Compound & Symmetry & Case & Theory & Remark & Result \\
\hline
SbAs & R3m & - & r2SCAN+D4 & - & bulk modulus 43 GPa \\
ZrTi2N & Cmmm & - & DFT-r2SCAN & - & width of the hyperbolic energy window 0.00 eV; C*ab 7; perceptual lightness L* 80; a* (redness/greenness) -1; b* component in CIE L*a*b* color space 7; lowest principal plasma energy 2.71 eV \\
HfSbTe & C2/m & - & DFT-r2SCAN & - & crystal density 9.42 g cm⁻³; ΔE vs. competing phases 22 meV atom⁻¹; cohesive energy of the solid 4.44 eV atom⁻¹; total density of states (TDOS) at EF 0.04 per eV per atom \\
NaHgIn & P-6m2 & - & DFT-r2SCAN & - & E_form -0.26 eV atom⁻¹ \\
MgCdTe2 & P-4m2 & - & AMSET without the carriers' screening of phonons (r2SCAN's bands fitted to HSE06's, with spin-orbit coupling) & - & electron mobility at 900 K (AMSET) 67 cm² V⁻¹ s⁻¹; n-type PF_max at 900 K calculated with AMSET 4.6 μW/(cm K²); AMSET-predicted Seebeck coefficient α at 900 K for 10¹⁹ cm⁻³ electron doping -215 μV/K; peak dimensionless figure of merit for electron carriers at 900 K with an assumed phonon thermal conductivity κph 0.33; μe (AMSET, 900 K, second-best axis) 69 cm² V⁻¹ s⁻¹; polar optical phonon scattering rate of electrons in the pure crystal at 900 K 136.3 per ps \\
Sc3Sn7 & Cmmm & - & DFT-r2SCAN & - & principal plasma energy ratio ħω_p,mid/ħω_p,max 0.96; total solar absorptance of a smooth, flat surface 31 %; T_vis (daylight, 10 nm thick film) 16 %; localized surface plasmon resonance quality factor −ε1/ε2 at 633 nm 0.34; 633 nm reflectivity 66 %; polarization contrast in reflectance at 633 nm 2 points \\
ZrMn4Ga4Al4 & I4/mmm & (111) face & DFT-r2SCAN & - & surface formation energy 1.52 J/m2 \\
LaFeSi2 & Cmcm & - & DFT-r2SCAN & - & total magnetic moment per atom 0.00 Bohr magnetons per atom \\
Ca8N5 & C2/m & (001) surface & DFT-r2SCAN & - & WF 3.06 eV \\
SrCaCoN2 & C2/m & - & DFT-r2SCAN & without scattering by spins & phononic thermal conductivity κph parallel to the crystallographic a axis at room temperature from the BTE at the r2SCAN level 5.03 W m⁻¹ K⁻¹; b-axis κl at room temperature obtained by solving the BTE with the r²SCAN functional 7.15 W m⁻¹ K⁻¹; r2SCAN BTE lattice thermal conductivity along c at room temperature 5.53 W m⁻¹ K⁻¹; directionally averaged lattice thermal conductivity κl at room temperature for a monoisotopic composition (Peierls–Boltzmann equation, r2SCAN) 6.74 W m⁻¹ K⁻¹; highest principal lattice thermal conductivity (LTC) at room temperature from an r2SCAN phonon BTE calculation 8.57 W m⁻¹ K⁻¹ \\
ReNi & P4/mmm & - & DFT-r2SCAN & - & E_form 0.10 eV atom⁻¹ \\
spinel CdAl2O4 & - & - & r2SCAN0 & - & theoretical energy band gap 5.72 eV \\
Lu3NiRhIn4 & P-6 & (11-21) face, without spin polarization & r2SCAN+rVV10 & - & surface formation energy 1.46 J/m2 \\
LiGaTeS & Pna21 & temperature: 300 & r2SCAN+rVV10 & - & highest principal lattice thermal conductivity (LTC) at room temperature from an r2SCAN phonon BTE calculation 5.66 W m⁻¹ K⁻¹; directionally averaged lattice thermal conductivity κl at room temperature for a monoisotopic composition (Peierls–Boltzmann equation, r2SCAN) 5.18 W m⁻¹ K⁻¹; four-phonon scattering fraction for heat-carrying modes at room temperature from the Boltzmann transport equation with r2SCAN 10.0 %; cutoff MFP giving half of the total lattice thermal conductivity at room temperature by the BTE with the r2SCAN meta-GGA 93.2 nm; phononic thermal conductivity κph parallel to the crystallographic a axis at room temperature from the BTE at the r2SCAN level 5.66 W m⁻¹ K⁻¹; b-axis κl at room temperature obtained by solving the BTE with the r²SCAN functional 4.35 W m⁻¹ K⁻¹ \\
KAsTeO6 & P312 & - & DFT-HSE06 & - & E_form -1.30 eV atom⁻¹ \\
LiSr2ReO6 & I4/m & (101) surface & r2SCAN+rVV10 & - & VBM depth below vacuum 5.11 eV \\